SrCuMn2F8 (Cmmm); PBEsol; largest spin moment on one atom: 4.333 μB